| Crystal | Space group | Functional | Result |
|---|---|---|---|
| hexagonal LaNiP | P63/mmc | r2SCAN | electric field gradient Vzz at Ni 9.29 ×10²¹ V/m²; asymmetry parameter of the electric field gradient at Ni 0.00; size of the Ni NMR quadrupolar coupling CQ 36.4 MHz; highest Ni NQR frequency 18.2 MHz; electric field gradient Vzz at P -1.88 ×10²¹ V/m²; asymmetry parameter of the electric field gradient at P 0.00 |
| monoclinic Li3CeY2Se6 | C2/m | r2SCAN | electric field gradient Vzz at Y 0.51 ×10²¹ V/m²; asymmetry parameter of the electric field gradient at Y 0.24 |
| orthorhombic Nb5Ag | Cmmm | r2SCAN | electric field gradient Vzz at Ag 5.11 ×10²¹ V/m²; asymmetry parameter of the electric field gradient at Ag 0.43 |
| CdBeBr4 | P-42c | r2SCAN+rVV10 | electric field gradient Vzz at Cd 1.12 ×10²¹ V/m²; asymmetry parameter of the electric field gradient at Cd 0.00; electric field gradient Vzz at Be 0.031 ×10²¹ V/m²; asymmetry parameter of the electric field gradient at Be 0.98; size of the Be NMR quadrupolar coupling CQ 0.040 MHz; highest Be NQR frequency 0.023 MHz |
| Ni15CuAl4 | P4/mmm | r2SCAN | electric field gradient Vzz at Cu -0.29 ×10²¹ V/m²; asymmetry parameter of the electric field gradient at Cu 0.00; size of the Cu NMR quadrupolar coupling CQ 1.53 MHz; highest Cu NQR frequency 0.764 MHz |
| orthorhombic VCoB2 | Pnma | r2SCAN | electric field gradient Vzz at V 2.12 ×10²¹ V/m²; asymmetry parameter of the electric field gradient at V 0.25; size of the V NMR quadrupolar coupling CQ 2.66 MHz; highest V NQR frequency 0.567 MHz; electric field gradient Vzz at Co 2.02 ×10²¹ V/m²; asymmetry parameter of the electric field gradient at Co 0.17 |
| L10 NiCu | P4/mmm | r2SCAN | electric field gradient Vzz at Ni -1.82 ×10²¹ V/m²; asymmetry parameter of the electric field gradient at Ni 0.00; size of the Ni NMR quadrupolar coupling CQ 7.15 MHz; highest Ni NQR frequency 3.57 MHz; electric field gradient Vzz at Cu -0.76 ×10²¹ V/m²; asymmetry parameter of the electric field gradient at Cu 0.00 |
| orthorhombic BaCaPtSi3 | Fmmm | r2SCAN | electric field gradient Vzz at Ba -6.49 ×10²¹ V/m²; asymmetry parameter of the electric field gradient at Ba 0.93; size of the Ba NMR quadrupolar coupling CQ 37.1 MHz; highest Ba NQR frequency 21.0 MHz; electric field gradient Vzz at Ca -1.40 ×10²¹ V/m²; asymmetry parameter of the electric field gradient at Ca 0.35 |
| Cu2MnAlSe4 | I-42m | r2SCAN | electric field gradient Vzz at Se 6.66 ×10²¹ V/m²; asymmetry parameter of the electric field gradient at Se 0.40 |
| monoclinic In2Sn2S3 | C2/c | r2SCAN+rVV10 | electric field gradient Vzz at In -10.4 ×10²¹ V/m²; asymmetry parameter of the electric field gradient at In 0.54; size of the In NMR quadrupolar coupling CQ 194 MHz; highest In NQR frequency 31.5 MHz; electric field gradient Vzz at Sn 13.3 ×10²¹ V/m²; asymmetry parameter of the electric field gradient at Sn 0.90 |
| Zr2AsN | P63/mmc | r2SCAN | electric field gradient Vzz at Zr -0.29 ×10²¹ V/m²; asymmetry parameter of the electric field gradient at Zr 0.00; size of the Zr NMR quadrupolar coupling CQ 1.25 MHz; highest Zr NQR frequency 0.374 MHz; electric field gradient Vzz at As -1.53 ×10²¹ V/m²; asymmetry parameter of the electric field gradient at As 0.00 |
| tetragonal La2MnCuAs2O2 | P-4m2 | r2SCAN | electric field gradient Vzz at As 4.62 ×10²¹ V/m²; asymmetry parameter of the electric field gradient at As 0.00; size of the As NMR quadrupolar coupling CQ 34.7 MHz; highest As NQR frequency 17.4 MHz |